Computed values

Crystal	Space group	Theory	Result
intermetallic Nb<sub>2</sub>RuAu	No. 123	DFT-r2SCAN	bare intraband plasma frequency ħω_p 5.74 eV; lowest principal unscreened plasma frequency 4.11 eV; energy of the lowest-lying plasmon 12.07 eV; −ε<sub>1</sub>/ε<sub>2</sub> at 633 nm 0.12; solar absorptance at zero transmittance 34 %; T<sub>lum</sub> (film thickness 10 nm) 16 %
ZrPd6Ag	P4/mmm	DFT-r2SCAN	bare intraband plasma frequency ħω_p 4.67 eV; lowest principal unscreened plasma frequency 3.92 eV; energy of the lowest-lying plasmon 8.77 eV; solar absorptance at zero transmittance 41 %; T<sub>lum</sub> (film thickness 10 nm) 11 %; width of the photon-energy range with hyperbolic dispersion 0.00 eV
yttrium rhodium silicide Y<sub>2</sub>RhSi<sub>2</sub>	No. 127	DFT-r2SCAN	bare intraband plasma frequency ħω_p 3.09 eV; energy of the lowest-lying plasmon 16.15 eV; solar absorptance at zero transmittance 53 %; T<sub>lum</sub> (film thickness 10 nm) 25 %; width of the photon-energy range with hyperbolic dispersion 0.00 eV; average interband ε₂ between 800 and 2500 nm 19
calcium copper antimonide CaCu<sub>4</sub>Sb<sub>2</sub>	No. 166	DFT-r2SCAN	bare intraband plasma frequency ħω_p 3.71 eV; lowest principal unscreened plasma frequency 3.44 eV; energy of the lowest-lying plasmon 13.83 eV; solar absorptance at zero transmittance 54 %; T<sub>lum</sub> (film thickness 10 nm) 24 %; width of the photon-energy range with hyperbolic dispersion 0.00 eV
intermetallic Ta<sub>2</sub>Co	No. 140	DFT-r2SCAN	bare intraband plasma frequency ħω_p 3.63 eV; lowest principal unscreened plasma frequency 3.52 eV; energy of the lowest-lying plasmon 20.73 eV; −ε<sub>1</sub>/ε<sub>2</sub> at 633 nm 0.05; solar absorptance at zero transmittance 38 %; T<sub>lum</sub> (film thickness 10 nm) 17 %
Ti2C	P-3m1	DFT-r2SCAN	bare intraband plasma frequency ħω_p 3.51 eV; lowest principal unscreened plasma frequency 2.69 eV; energy of the lowest-lying plasmon 16.49 eV; solar absorptance at zero transmittance 52 %; T<sub>lum</sub> (film thickness 10 nm) 38 %; width of the photon-energy range with hyperbolic dispersion 0.00 eV
Ti3Pd4Zn2	C2/m	DFT-r2SCAN	bare intraband plasma frequency ħω_p 2.29 eV; lowest principal unscreened plasma frequency 1.46 eV; energy of the lowest-lying plasmon 11.89 eV; solar absorptance at zero transmittance 44 %; T<sub>lum</sub> (film thickness 10 nm) 22 %; width of the photon-energy range with hyperbolic dispersion 0.00 eV
intermetallic Mg<sub>2</sub>Ni<sub>2</sub>Ga	No. 71	DFT-r2SCAN	bare intraband plasma frequency ħω_p 6.01 eV; lowest principal unscreened plasma frequency 4.61 eV; energy of the lowest-lying plasmon 14.39 eV; −ε<sub>1</sub>/ε<sub>2</sub> at 633 nm 0.16; solar absorptance at zero transmittance 37 %; T<sub>lum</sub> (film thickness 10 nm) 31 %
yttrium carbide YC<sub>2</sub>	No. 12	DFT-r2SCAN	bare intraband plasma frequency ħω_p 3.07 eV; lowest principal unscreened plasma frequency 1.92 eV; energy of the lowest-lying plasmon 11.05 eV; solar absorptance at zero transmittance 58 %; T<sub>lum</sub> (film thickness 10 nm) 45 %; width of the photon-energy range with hyperbolic dispersion 0.00 eV
intermetallic SrMgSn<sub>2</sub>	No. 62	DFT-r2SCAN	bare intraband plasma frequency ħω_p 1.83 eV; lowest principal unscreened plasma frequency 1.03 eV; energy of the lowest-lying plasmon 11.74 eV; solar absorptance at zero transmittance 48 %; T<sub>lum</sub> (film thickness 10 nm) 18 %; width of the photon-energy range with hyperbolic dispersion 0.00 eV
Y3Pd2Ag	P4/mmm	DFT-r2SCAN	bare intraband plasma frequency ħω_p 5.34 eV; lowest principal unscreened plasma frequency 4.66 eV; energy of the lowest-lying plasmon 10.97 eV; −ε<sub>1</sub>/ε<sub>2</sub> at 633 nm 0.81; solar absorptance at zero transmittance 38 %; T<sub>lum</sub> (film thickness 10 nm) 53 %
intermetallic Ag<sub>5</sub>Bi	No. 65	DFT-r2SCAN	bare intraband plasma frequency ħω_p 6.15 eV; lowest principal unscreened plasma frequency 5.93 eV; −ε<sub>1</sub>/ε<sub>2</sub> at 633 nm 0.92; solar absorptance at zero transmittance 27 %; T<sub>lum</sub> (film thickness 10 nm) 30 %; width of the photon-energy range with hyperbolic dispersion 0.00 eV
MgCu6Ga6	Immm	DFT-r2SCAN	bare intraband plasma frequency ħω_p 5.60 eV; lowest principal unscreened plasma frequency 5.41 eV; energy of the lowest-lying plasmon 14.77 eV; −ε<sub>1</sub>/ε<sub>2</sub> at 633 nm 0.50; solar absorptance at zero transmittance 26 %; T<sub>lum</sub> (film thickness 10 nm) 15 %
Ni4CuGa3	P4/mmm	DFT-r2SCAN	bare intraband plasma frequency ħω_p 5.79 eV; lowest principal unscreened plasma frequency 5.17 eV; energy of the lowest-lying plasmon 16.73 eV; −ε<sub>1</sub>/ε<sub>2</sub> at 633 nm 0.38; solar absorptance at zero transmittance 38 %; T<sub>lum</sub> (film thickness 10 nm) 34 %
intermetallic ScMnCo<sub>4</sub>	No. 216	DFT-r2SCAN	bare intraband plasma frequency ħω_p 4.44 eV; energy of the lowest-lying plasmon 9.52 eV; −ε<sub>1</sub>/ε<sub>2</sub> at 633 nm 0.41; solar absorptance at zero transmittance 36 %; T<sub>lum</sub> (film thickness 10 nm) 22 %; average interband ε₂ between 800 and 2500 nm 46
CaZrBi	P4/nmm	r2SCAN+rVV10	bare intraband plasma frequency ħω_p 2.59 eV; lowest principal unscreened plasma frequency 0.46 eV; energy of the lowest-lying plasmon 14.31 eV; interband absorption edge 0.50 eV; solar absorptance at zero transmittance 57 %; T<sub>lum</sub> (film thickness 10 nm) 40 %
HfMn2Al5	I4/mmm	DFT-r2SCAN	bare intraband plasma frequency ħω_p 3.23 eV; lowest principal unscreened plasma frequency 2.25 eV; energy of the lowest-lying plasmon 17.08 eV; solar absorptance at zero transmittance 44 %; T<sub>lum</sub> (film thickness 10 nm) 19 %; width of the photon-energy range with hyperbolic dispersion 0.00 eV
lanthanum copper zinc arsenide La<sub>3</sub>Cu<sub>2</sub>Zn<sub>2</sub>As<sub>4</sub>	No. 164	DFT-r2SCAN	bare intraband plasma frequency ħω_p 2.96 eV; lowest principal unscreened plasma frequency 1.94 eV; energy of the lowest-lying plasmon 14.09 eV; solar absorptance at zero transmittance 59 %; T<sub>lum</sub> (film thickness 10 nm) 34 %; width of the photon-energy range with hyperbolic dispersion 0.07 eV
strontium palladium gallium germanide SrPd<sub>2</sub>GaGe	No. 129	DFT-r2SCAN	bare intraband plasma frequency ħω_p 5.19 eV; lowest principal unscreened plasma frequency 4.30 eV; energy of the lowest-lying plasmon 12.67 eV; −ε<sub>1</sub>/ε<sub>2</sub> at 633 nm 1.1; solar absorptance at zero transmittance 29 %; T<sub>lum</sub> (film thickness 10 nm) 43 %
lanthanum gold germanide La<sub>6</sub>Au<sub>5</sub>Ge	No. 71	DFT-r2SCAN	bare intraband plasma frequency ħω_p 3.01 eV; lowest principal unscreened plasma frequency 2.93 eV; energy of the lowest-lying plasmon 12.04 eV; −ε<sub>1</sub>/ε<sub>2</sub> at 633 nm 0.56; solar absorptance at zero transmittance 39 %; T<sub>lum</sub> (film thickness 10 nm) 36 %
intermetallic Ca<sub>2</sub>CuAl<sub>7</sub>	No. 115	DFT-r2SCAN	bare intraband plasma frequency ħω_p 4.25 eV; lowest principal unscreened plasma frequency 1.76 eV; energy of the lowest-lying plasmon 13.53 eV; solar absorptance at zero transmittance 39 %; T<sub>lum</sub> (film thickness 10 nm) 14 %; width of the photon-energy range with hyperbolic dispersion 0.23 eV
magnesium silver antimonide MgAg<sub>4</sub>Sb	No. 12	DFT-r2SCAN	bare intraband plasma frequency ħω_p 5.19 eV; lowest principal unscreened plasma frequency 4.15 eV; energy of the lowest-lying plasmon 9.10 eV; −ε<sub>1</sub>/ε<sub>2</sub> at 633 nm 0.80; solar absorptance at zero transmittance 28 %; T<sub>lum</sub> (film thickness 10 nm) 22 %
vanadium palladium carbide V<sub>2</sub>Pd<sub>2</sub>C	No. 166	DFT-r2SCAN	bare intraband plasma frequency ħω_p 4.87 eV; lowest principal unscreened plasma frequency 2.96 eV; energy of the lowest-lying plasmon 11.18 eV; solar absorptance at zero transmittance 37 %; T<sub>lum</sub> (film thickness 10 nm) 16 %; width of the photon-energy range with hyperbolic dispersion 0.00 eV
intermetallic BaMg<sub>3</sub>Pd<sub>2</sub>	No. 63	DFT-r2SCAN	bare intraband plasma frequency ħω_p 3.12 eV; lowest principal unscreened plasma frequency 2.91 eV; energy of the lowest-lying plasmon 8.17 eV; −ε<sub>1</sub>/ε<sub>2</sub> at 633 nm 1.1; solar absorptance at zero transmittance 32 %; T<sub>lum</sub> (film thickness 10 nm) 44 %